Simulation summary

Task: estimate the PBEsol result for the (112̄0) ordered PbS₀.₅Se₀.₅ surface (space group R3̄m, No. 166) (film thickness 4.3 Å).
Answer: ⟨dNN⟩ 2.723 angstrom, film thickness (nucleus to nucleus) 2.006 angstrom and shortest nearest-neighbor distance 2.692 angstrom

Task: estimate the optB88-vdW result for a neutral B interstitial (Bᵢ) in YB₆ (space group Pm3̄m, No. 221) (28-atom supercell).
Answer: electronic DOS in a window of about ±0.4 eV centered on the Fermi energy 0.102 states/eV per atom

Task: estimate the PBE+D3(BJ) result for the (110) beta-cristobalite SiO₂ surface (space group I4̄2d, No. 122) (film thickness 8.8 Å).
Answer: ionisation energy 8.16 eV
In experiments on SiO2 (amorphous), the ionisation energy is 9.4 eV.

Task: estimate the HSE06@PBE result for the (010) face of sinoite (Si₂N₂O) (film thickness 5.5 Å).
Answer: electron affinity 3.15 eV

Q: What does PBE give for the (0001) C40 NbSi₂ surface (space group P6₂22, No. 180) (film thickness 10.9 Å) (remark: doubtful: it includes the strain energy of another functional's geometry)?
A: The specific surface energy is 2.31 J/m^2.

Task: estimate the LDA result for a free-standing 2D crystal of CdCl₂ (space group P4̄m2, No. 115) (1 monolayer).
Answer: electron affinity 4.06 eV

Task: estimate the LDA result for B19 MoPt.
Answer: electronic DOS in a window of about ±0.2 eV centered on the Fermi energy 0.727 states/eV per atom

Task: estimate the PBEsol result for the (110) surface of LiBi (space group P4/mmm) (4.7 Å film).
Answer: electronic DOS in a window of about ±0.2 eV centered on the Fermi energy 0.415 states/eV per atom

Task: estimate the PBE result for a Nb-for-Ti substitution (NbTi) (site 1 of 2) in ScTi₃N₄ (space group R3̄m, No. 166) (16.7% Nb substitution).
Answer: electronic DOS in a window of about ±0.4 eV centered on the Fermi energy 0.368 states/eV per atom

Task: estimate the r2SCAN result for a neutral Cu interstitial defect (Cuᵢ) in ordered Sn₀.₂₅Si₀.₇₅ (space group R3m, No. 160) (28-atom supercell).
Answer: maximum host-atom displacement 0.044 angstrom

Q: What does PBEsol give for AlGa5As6 (space group P31m)?
A: The Hill-averaged shear modulus GH is 40.44 GPa, the VRH Young's modulus is 102.0 GPa and the mixing enthalpy with respect to P63mc GaAs and P63mc AlAs is 1.602 meV/atom.

Task: estimate the PBE result for a free-standing 2D crystal of Sr₂CuO₂I₂.
Answer: electronic DOS in a window of about ±0.4 eV centered on the Fermi energy 0.188 states/eV per atom

Q: What does PBEsol give for CsSrBr₃ (space group Cm, No. 8)?
A: The volume per atom is 41.5 Å³/atom.

Q: What does PET-OMat-S (machine-learned potential) give for the (112̄0) CoAg₂Sn₂ surface (space group P6̄m2, No. 187) (film thickness 8.8 Å)?
A: The specific surface energy is 0.81 J/m^2.

Q: What does PBE give for Hf3Sb (space group P63/mmc)?
A: The lattice parameter a is 6.227 angstrom, the cell parameter along the c axis is 5.153 angstrom, the mass density is 12.61 g/cm3, the ⟨dNN⟩ is 3.090 angstrom and the shortest nearest-neighbor distance is 3.082 angstrom.
In the lab, Hf3Sb (Fe3P type, I-4) shows a density of 12.37 g/cm³ (X-ray density, X-ray powder diffraction).

Task: estimate the PBEsol result for the (100) SrCu₂Sb₂ surface (space group P4/nmm, No. 129) (film thickness 9.0 Å).
Answer: ⟨dNN⟩ 2.706 angstrom, film thickness (nucleus to nucleus) 7.168 angstrom and shortest nearest-neighbor distance 2.538 angstrom

Task: estimate the PBEsol result for Al₂InGaTe₃Se (space group Immm, No. 71).
Answer: volume per atom 24.5 Å³/atom

Q: What does HSE06@PBE give for the (11-20) surface of MgCdTe2 (space group P3m1) (6.9 Å film)?
A: The electron affinity is 3.14 eV.

Task: estimate the r²SCAN+rVV10 result for Sr₃Ta₂NbO₉ (space group P3̄m1, No. 164).
Answer: ΔEf -3.18 eV/atom

Task: estimate the PBE result for RuPtRh₂Ni₂ (space group C2/m, No. 12) (remark: doubtful: it includes the strain energy of another functional's geometry).
Answer: mixing enthalpy with respect to C2/m RuRh₃Ni₂ and C2/m RuPt₃Ni₂ -4.366 meV/atom

Task: estimate the HSE06@PBE result for the (112̄0) ordered AgBr₀.₅I₀.₅ surface (space group R3m, No. 160) (film thickness 6.7 Å).
Answer: ionisation energy 6.57 eV

Task: estimate the HSE06@PBE result for a neutral O vacancy defect (VO) (next to 1 Ge and 1 Si) in ordered Ge₀.₂₅Si₀.₇₅O₂ (space group P4̄, No. 81) (24-atom supercell).
Answer: calculated widest DOS gap near the Fermi level EF 6.590 eV and calculated E_gap (HOMO-LUMO) 6.590 eV

Task: estimate the PBEsol+D3(BJ) result for Hg substituting for Ga in β-GaS (space group P63/mmc) (6.25% Hg) (remark: doubtful).
Answer: calculated widest DOS gap near the Fermi level EF 1.006 eV
Experimentally, undoped GaS (P63/mmc) has a band gap of 2.5 eV.

Q: What does r2SCAN give for the (100) surface of TiNbO4 (space group Cmmm) (6.6 Å film)?
A: The workfunction is 4.62 eV.

Q: What does PBE give for Pb₄Hf₂ZrSnO₁₂ (space group Amm2, No. 38) (remark: doubtful: it includes the strain energy of another functional's geometry)?
A: The mixing enthalpy with respect to Pmm2 Pb₂HfZrO₆ and Pmm2 Pb₂HfSnO₆ is -6.970 meV/atom.

Task: estimate the PET-OMat-S (machine-learned potential) result for Ti₃W₃Al₂C₄ (space group P3̄m1, No. 164).
Answer: K0 186 GPa

Task: estimate the LDA result for Pt₃Pd₂ (space group C2/m, No. 12) (remark: doubtful).
Answer: electronic DOS in a window of about ±0.4 eV centered on the Fermi energy 1.519 states/eV per atom

Task: estimate the PBE result for the (001) surface of rock-salt TaC (space group Fm-3m) (11.1 Å film).
Answer: electronic DOS in a window of about ±0.2 eV centered on the Fermi energy 0.333 states/eV per atom

Q: What does PBE give for ZnBi₂O₆ (space group P4₂/mnm, No. 136)?
A: The lattice parameter a is 4.939 angstrom, the cell parameter along the c axis is 9.932 angstrom, the mass density is 7.940 g/cm3, the ⟨dNN⟩ is 2.120 angstrom and the shortest nearest-neighbor distance is 2.114 angstrom.
Experimentally, it has a = 4.841, c = 9.751 Å (trirutile, X-ray diffraction).

Q: What does HSE06 give for the (112̄0) YScAlN₃ surface (space group P3m1, No. 156) (film thickness 4.8 Å)?
A: The calculated bandgap is 1.46 eV.

Q: What does PBE+D3(BJ) give for a neutral S vacancy defect (VS) in HfSTe (space group P3m1, No. 156) (27-atom supercell)?
A: The average nearest-neighbor outward relaxation at the defect site is 0.293 angstrom and the maximum host-atom displacement is 0.293 angstrom.

Task: estimate the PBE result for the (112̄0) CdMnTe₂ surface (space group R3m, No. 160) (film thickness 4.6 Å) (remark: not the ground state).
Answer: ionisation energy 4.78 eV